Calculated properties

We ran HISS on a carbon-on-oxygen substitution (C_{O}) in monoclinic HfO₂ (P2₁/c) (at the O site with 3 Hf neighbors (average distance 2.08 Å), spin moment 1 μB in the +3 charge state and 0 μB in the +2 charge state) (remark: it has rearranged away from the named sites; one charge is never the lowest (negative U); the spin is unsure; the host also self-traps holes; such values missed their lab check) and found that its PL band width W(0 K) for hole capture by the +2 state is 0.58 eV.